PBE+D3 gives the (11-20) surface of ordered Ga₀.₂₅Al₀.₇₅As (R3m) (6.0 Å thick layer) (remark: doubtful: it includes the strain energy of another functional's geometry) an E_surf of 0.94 J m⁻².
DFT (PBEsol) predicts that the (11-20) surface of ordered In₀.₂₅Al₀.₇₅N (P3m1) (4.8 Å thick layer) has an E_surf of 1.97 J m⁻².
DFT (PBEsol) predicts that the (11-20) surface of InAlGaP₃ (P3m1) (9.9 Å thick layer) has an E_surf of 0.79 J m⁻².
DFT-LDA predicts that the (110) surface of ordered Sc₀.₅In₀.₅N (P4/mmm) (11.4 Å thick layer) (remark: doubtful: it includes the strain energy of another functional's geometry) has an E_surf of 1.20 J m⁻².
MACE-MPA-0 (machine-learned potential) predicts that the (11-20) surface of delta-tungsten mononitride (7.2 Å thick layer) has an E_surf of 2.19 J m⁻².
r2SCAN meta-GGA gives the (11-20) surface of TaNbN2 (P-6m2) (5.9 Å film) (remark: doubtful: it includes the strain energy of another functional's geometry) an E_surf of 3.22 J m⁻².
DFT-LDA gives the (100) surface of BiGaNi₂ (Pmn2₁) (8.1 Å thick layer) (remark: doubtful: it includes the strain energy of another functional's geometry) an E_surf of 1.30 J m⁻².
DFT (PBEsol) gives the (11-20) surface of copper gallium ditelluride (R-3m) (8.1 Å thick layer) an E_surf of 0.53 J m⁻².
DFT (PBE) predicts that the (010) surface of ordered Hf₀.₅Ti₀.₅Si (P2₁/m) (5.6 Å thick layer) has an E_surf of 1.82 J m⁻².
MACE-MPA-0 (machine-learned potential) gives the (010) surface of NiCoGeSi (Pmc2₁) (17.5 Å thick layer) an E_surf of 1.97 J m⁻².
DFT (PBEsol) predicts that the (110) surface of IrRu (P4/mmm) (9.5 Å thick layer) has an E_surf of 3.54 J m⁻².
r2SCAN meta-GGA gives the (110) surface of WIrO₅ (Amm2) (4.1 Å thick layer) (remark: doubtful: it includes the strain energy of another functional's geometry) an E_surf of 0.97 J m⁻².